Computed values

| compound | case | method | remark | result |
|---|---|---|---|---|
| the 180° domain wall on (010) in polar orthorhombic (Pca21) Zr0.821Ce0.179O2 | with the tetragonal pattern reversed and the polar layers in register, which is locally Pbca, one random arrangement of 168 sites | r2SCAN on r2SCAN+rVV10 geometries | not checked against measurements | γDW -4 mJ/m² |
| the 180° domain wall on (010) in polar orthorhombic (Pca21) Hf0.5Zr0.5O2 | with the tetragonal pattern reversed and the polar layers in register, which is locally Pbca, cations ordered in planes that alternate along c, at +1% biaxial strain across the polar axis | HSE06 on r2SCAN+rVV10 geometries | not checked against measurements | γDW 12 mJ/m² |
| 180° wall with an (010) wall plane in the polar o-phase (Pca2_1) of Zr0.875Ce0.125O2 | continuous tetragonal order, polar layers lined up across the wall, single disorder realization, 216 sites | LDA on r2SCAN+rVV10 geometries | not checked against measurements; the walls aren't all flat | γDW 154 mJ/m² |
| 180° domain boundary on (10-10) in wurtzite Al0.667Ca0.167Hf0.167N | zigzag IDB*, single disorder realization, 216 sites | r2SCAN on r2SCAN+rVV10 geometries | not checked against measurements | γDW 135 mJ/m²; mean ΔEDW,mig (flat wall, single step) 378 mJ/m² |